Calculated properties

[r2SCAN+rVV10] T-phase (P42/nmc) HfO2 (110) film with 8 layers of metal ions and vacuum on both sides, indexed on a 3.6 × 3.6 × 5.2 Å cell, with 2 H2O taken up on each face per 26 Å² cell (remark: not checked against measurements; it may have no barrier to the lower form; sensitive to the arrangement of H; only metastable; the k-mesh can miss a band edge): electron affinity (from the bulk band edge, mean of both faces) = 0.79 eV
[one-shot HSE06 on r2SCAN+rVV10 orbitals and geometries] free-standing (010) slab of monoclinic (P21/c) ZrO2 with 6 cation layers, 1×2 cell, bare (remark: not checked against measurements; the k-mesh can miss a band edge): electron affinity (from the bulk band edge, mean of both faces) = 3.50 eV
[HSE06 on r2SCAN+rVV10 geometries] a free-standing (101) film of 8 cation layers cut from polar orthorhombic (Pca21) Hf0.5Zr0.5O2, polar axis c, Hf and Zr in alternate planes, with 1 × (O replaced by NH) on each face per 37 Å² cell (remark: not checked against measurements; sensitive to the arrangement of H; the k-mesh can miss a band edge): electron affinity (from the bulk band edge, polarization's positive face) = 0.39 eV, electron affinity (from the bulk band edge, polarization's negative face) = 2.08 eV
[one-shot HSE06 on r2SCAN+rVV10 orbitals and geometries] freestanding (101)-oriented rutile TiO2 (P42/mnm) film 10 cation layers thick, bare (remark: not checked against measurements; one-shot gaps come out too wide in this compound; the k-mesh can miss a band edge): electron affinity (from the bulk band edge, mean of both faces) = 3.79 eV